formula	space group	case	method	remark	result
wurtzite GaN	P6_3mc	Mn–H complex (Mn_Ga–H_i), in its lowest form at each charge	r2SCAN	the pair may not be bound; not checked against measurements	defect relaxation volume in charge state +2 at EF = E_VBM 7.7 Å³; relaxation volume for q = +2, EF at the CBM 19.2 Å³; strain derivative of the defect formation energy, dE_f/dε, for biaxial tension in the (001) plane, q = +2, EF at the VBM -131 meV/%; ∂E_form/∂ε for [100] uniaxial loading with free lateral relaxation, tensile strain positive, charge +2, Fermi energy at the VBM -44 meV/%
Si0.5Ge0.5(100)-(2×1), with one F on each dimer atom	-	etch step (*Si)GeF3 + HF(g) → *SiH + GeF4(g) (HF breaking the last Ge-Si back bond; once the site has reacted with 2 F2), at the Ge that starts bonded to F at 1.70, F at 1.76, F at 1.76, F at 2.27 and Si at 2.37 Å, whose 2.37 Å bond breaks, 1.22 nm² cell	r2SCAN+rVV10	this method missed its lab check on barriers; may include the relief of strain in an etched pit; one random arrangement of the alloy; other bonds change too	reverse activation energy relative to the adsorbed products 1.77 eV
gaseous Ni(Me-amd)I	-	Me-amd: N,N'-dimethylacetamidinate	ωB97M-V//ωB97X-D3(BJ)	the singlet is spin-contaminated, so the true gap may be twice this	singlet–triplet gap (ES − ET) 37.5 kJ mol⁻¹
O2 on the (211) surface of rhodium precovered with 2.8 CH2CHCH2 species per nm²	-	1.07 nm² cell	rev-vdW-DF2	this method missed its lab check on clean surfaces	ΔE_ads (negative for stable adsorption) -1.93 eV
reaction CoCl2 + HN(CH3)2 → Co(N(CH3)2)Cl + HCl in the gas phase	-	-	collision-limit rate theory on PBE0-D3(BJ)//ωB97X-D3(BJ)	the same calculation in ωB97M-V missed its lab check on rates; no saddle was found, and the real rate may be far lower; the pair may be trapped as a complex	common logarithm of an upper bound on the second-order rate coefficient in cm³ molecule⁻¹ s⁻¹ at 100 °C in the infinite-pressure limit -19.5; common logarithm of an upper bound on the second-order rate coefficient in cm³ molecule⁻¹ s⁻¹ at 200 °C in the infinite-pressure limit -17.3; common logarithm of an upper bound on the second-order rate coefficient in cm³ molecule⁻¹ s⁻¹ at 300 °C in the infinite-pressure limit -15.8; common logarithm of an upper bound on the second-order rate coefficient in cm³ molecule⁻¹ s⁻¹ at 400 °C in the infinite-pressure limit -14.7
Co(Me-amd)2 adsorbed on Co/Si-terminated CoSi(100) precovered with 10.2 H per nm²	-	1.56 nm² cell, Me-amd: N,N'-dimethylacetamidinate	rev-vdW-DF2	-	minimum bond length from adsorbed-species cobalt to surface silicon 2.20 Å; shortest adsorbate-surface Co-Co bond length 2.50 Å; minimum bond length from adsorbed-species nitrogen to surface cobalt 1.98 Å; minimum bond length from adsorbed-species nitrogen to surface silicon 1.86 Å; length of the longest Co-N bond within the adsorbed species 2.18 Å; length of the longest C-N bond within the adsorbed species 1.48 Å
F-43m AlAs containing 6.8×10²⁰ cm⁻³ of Si_As defects (3.12% of As sites)	-	periodic array of neutral dopants, at the undoped r2SCAN lattice, no spin-orbit coupling	HSE06 on r2SCAN geometries	not checked against measurements	E_VBM − EF 0.126 eV; Fermi level position below the conduction band minimum 2.069 eV
initially clean a-InGaZnO4 carrying 0.9 HBr per square nanometre	-	recoil ejection of Br from the surface, kick along the outward normal to the Br atom, which has 2 Br-Zn bonds to the surface and is outermost, 1.16 nm² cell at 0 K, one trajectory after a recoil of 4.507 eV	r2SCAN molecular dynamics	the fragment may still share charge with the slab where its flight was stopped; a learned potential made the glass	peak restoring force on Br 1.96 eV/Å; vertical rise Δz of Br at maximum force 0.79 Å; ejection angle from the surface normal as the Br clears the surface 6 °; in-plane kinetic energy of Br on leaving the surface 0.01 eV; slab KE as Br clears the surface 0.32 eV; maximum slab-atom displacement d_max as the Br clears the surface 0.55 Å
ordered Ga0.875Al0.125As	F-43m	La substitutional on Ga, an ordered alloy, on the 4a site with 4 As neighbours at a mean 2.46 Å	HSE06	this charge state isn't settled	nearest-neighbour La–As distance, charge state +1 2.79 Å; La dopant offset from the lattice site at q = +1 1.03 Å
reaction Ir(CH2CHCHCH2)* + O* → Ir* + CH2CHCH(CH2)O* on Ir(100)	-	-	optB88-vdW//rev-vdW-DF2	this method puts whole depositions too far uphill	ΔEr (each adsorbed species calculated separately) 0.53 eV
Al-doped, O-deficient anatase TiO2 (2 Al_Ti + 1 V_O in 32 f.u.)	-	lowest arrangement found, stress-free, space group C2/m	r2SCAN+rVV10	not checked against measurements	Al effective coordination number 4.9; max. Al displacement from ideal site 0.34 Å; max. O displacement from ideal site 1.22 Å
HfO2/SiO2 on strained Si0.75Ge0.25(001) lattice-matched in plane to Si	-	O atom (bonded to 2 Si at 1.61 to 1.63 Å with an angle of 148°; 2.1 Å from the defect's centre; at the Si0.75Ge0.25/SiO2 interface at the channel's lower face) at a Si dangling bond (backed by two Ge and one O) with added Cl (charge 0; 0.5 Å into the amorphous SiO2 from the Si0.75Ge0.25/SiO2 interface at the channel's lower face) in a stack	r2SCAN ΔSCF on HSE06 geometries	atoms' shifts narrowly missed their lab check; one small model of the interface; the alloy is an ordered stand-in	O 1s BE shift vs. the mean BE inside defect-free a-SiO2 on the channel's top surface -1.09 eV
single molybdenum atom adsorbed on the Si-terminated (101) facet of C11b-structured MoSi2	-	ideal cut, lowest-energy termination	PBEsol	the same calculation in r2SCAN missed its lab check on pure metals' adatoms; a lower path may exist; this ideal face wouldn't be stable in equilibrium; may not be converged with the cell's size	ΔEf + ΔEm for diffusive transport perpendicular to [010], stoichiometric crystal at 300 °C 3.73 eV
transition state 2 for oxidative attack of aqueous Br2 on the In-Sb bond of the InSb model cluster InCl2(H2O)-SbH2	-	3 further explicit waters, etchant at 1 mol/L, multistep oxidation; at this point: In-Sb breaks	B3LYP-D4/C-PCM	the vibrations don't confirm a saddle	length of the In–Sb bond to the leaving group 3.264 Å; magnitude of the unstable-mode frequency 23 cm^-1
Si-site As at the commensurate B20 CoSi(001)/TiN(111) heterointerface, N-terminated on the TiN side	-	most stable site, one solute atom per 1.15 nm², matched at 6:15 surface cells, rotated by 0°, TiN strained by 1.5% and -2.4%	r2SCAN	an idealized interface, with no sites tried inside the TiN; r2SCAN probably overstates its magnetism; may not be fully relaxed; the host has moments that may be an artifact; the interface was relaxed in a higher electronic state	minimum As-Co distance from the solute 2.24 Å; minimum As-Si distance from the solute 2.69 Å; minimum As-N distance from the solute 2.76 Å; Bader partial charge of the As impurity atom -0.12 e; As solute Voronoi volume 12.0 Å³
amorphous In-Ga oxide (In:Ga = 3:1)	-	In atom (bonded to 5 O; 2.84 Å from the defect) at an O vacancy (charge +2; the missing O was bonded to 3 In; nearest metals In at 2.4 Å, In at 2.6 Å, In at 2.8 Å, In at 2.8 Å and Ga at 2.9 Å)	LAK on r2SCAN geometries	such values missed their lab check, which had only other elements; a learned potential made the glass	¹¹⁵In NQCC (C_Q) 264 MHz